GGA-PBE run on Cu2AgNi(0 1 0) surface (No. 11), 7.9 Å film (remark: doubtful) finished: D(E) averaged from about 0.2 eV below to about 0.2 eV above EF = 0.528 states/eV per atom
r²SCAN run on ordered GeS0.25Se0.75 (No. 26), free-standing 2D crystal, 1 layer (remark: doubtful: it includes the strain energy of another functional's geometry) finished: ΔHf = -0.15 eV per atom